First-principles data

amorphous indium gallium zinc oxide with an atomic ratio of In:Ga:Zn = 2:1:3, Zn atom (bonded to 4 O at 1.92 to 2.03 Å), pristine structure from quench run 2 / r2SCAN with semicore states (remark: such values missed their lab check; a learned potential made the glass) / electric quadrupole interaction constant C_Q(⁶⁷Zn) 14.8 MHz